Computed values

Crystal  Space group  System  Functional  Remark  V/N [Å³ per atom]
Zr₃NiGe₂Si₂  Pmm2  at 15 GPa  PBEsol  -  15.2
MnIrO₄  P2/m  -2% biaxial strain in the (100) plane  r²SCAN+rVV10  doubtful  10.9
AgCu₄NiAl₂  Pm  -  r2SCAN  -  12.6
Ga₃PAs₂  P3̄m1  -  GFN1-xTB (tight binding)  -  19.2
MoSSe  P3m1  -  LDA  -  18.0
Be₂Hf  P6/mmm  -  LDA  -  12.5
Ir₃Zn₂  R3̄m  -  PET-OMat-S (machine-learned potential)  -  14.3
ordered In₀.₇₅Al₀.₂₅As  Cm  P1 order with 46% unlike pairs  r2SCAN  -  26.9